First-principles data

Ge, carbon interstitial, experimental lattice constants, q = 0
functional: r2SCAN
remark: such values missed their lab check; the ground state's spin is unsure; one k-point can split like atoms by about 0.3 eV
initial-state shift in Ge 2p core-electron binding energy (ΔCEBE) from its perfect-crystal value, for a single atom 1.8 Å from the defect center: -0.05 eV
initial-state chemical shift of the Ge 2p binding energy with respect to the defect-free host, averaged over 2 atoms located 1.9 Å from the center of the defect: -0.19 eV
initial-state chemical shift of the Ge 2p binding energy with respect to the defect-free host, averaged over 2 atoms located 3.2 Å from the center of the defect: -0.19 eV
initial-state shift in Ge 2p core-electron binding energy (ΔCEBE) from its perfect-crystal value, for a single atom 3.4 Å from the defect center: -0.12 eV
average initial-state Ge 2p core-level shift (CLS, binding-energy scale) from pristine bulk for 2 atoms in the shell 3.6 Å from the defect center, lower in value of the shell's 2 environments: -0.17 eV
initial-state chemical shift of the germanium 2p binding energy, referenced to the perfect lattice, for the atom with the higher value of 2 distinct kinds lying 3.6 Å from the centre of the defect: -0.07 eV